With r2SCAN+rVV10, we obtain for the etch step (*Ge)2GeF2 + Br(g) → (*Ge)GeBrF2 + *Ge• (Br• breaking the Ge-Ge back bond; once the site has reacted with 1 F2) on Ge(100)-(2×1), with one F on each dimer atom (1.28 nm² cell) (remark: not checked against measurements; a structure isn't fully relaxed; its electronic state is in doubt; without the halogen atom's spin-orbit coupling) a reaction energy from the separated reactants to the product of -1.33 eV.
With rev-vdW-DF2, we obtain for the reaction CH3CH2OH* → CH3CHOH* + H* on Rh(111) precovered with 3.0 CH2CHCH2 per nm² (1.01 nm² cell) (remark: not checked against measurements) a ΔE of reaction with adsorbates at infinite separation of 0.17 eV.
Calculations on the bond scission of adsorbed Ni(C2H4)Cl that gives NiCl* and C2H4* on the Al-terminated (100) surface of NiAl with optB88-vdW//rev-vdW-DF2 (remark: this method puts whole depositions too far uphill) yield a ΔE of reaction with adsorbates at infinite separation of -0.28 eV.
With RPBE//rev-vdW-DF2, we obtain for the reaction AlH(CH3)2Cl* → AlH(CH3)Cl* + CH3* on Al/Cu-terminated η2-CuAl(001) (axes b < c < a) (remark: this method puts whole depositions too far uphill) a ΔE of reaction with adsorbates at infinite separation of -0.28 eV.
With RPBE//rev-vdW-DF2, we obtain for the dissociation of adsorbed CH2CCHC into adsorbed CHCCHC and H on the Al/Ru-terminated RuAl(110) surface (remark: not checked against measurements) a ΔE of reaction with adsorbates at infinite separation of -0.22 eV.
Calculations on the etch step (*Si)2(*SiF)SiF → the surface without it + SiF2(g) (SiF2 leaving, with its neighbour's F; doped with P; P in place of a subsurface Si, two bonds from the site) on (100) silicon with a 2×1 dimer reconstruction and every dimer atom singly F-terminated (1.18 nm² surface cell) with rev-vdW-DF2//r2SCAN+rVV10 (remark: not checked against measurements; a state is metallic, and so sensitive to the k-mesh; for the first to leave a perfect terrace; for very heavy doping, and the dopant's effect is uncertain by about 0.1 eV) yield a ΔE to the adsorbed products, before desorption of 3.18 eV.
Calculations on decomposition of adsorbed CCO to adsorbed CO and adsorbed atomic carbon on the Ir(100) surface with optB88-vdW//rev-vdW-DF2 (remark: not checked against measurements) yield a ΔE of reaction with adsorbates at infinite separation of -0.95 eV.
With RPBE//rev-vdW-DF2, we obtain for the surface reaction Al(CH3)ClI* → Al(CH3)I* + Cl* on aluminum-terminated D023-ZrAl3(110) (remark: this method puts whole depositions too far uphill) a ΔE of reaction with adsorbates at infinite separation of -0.10 eV.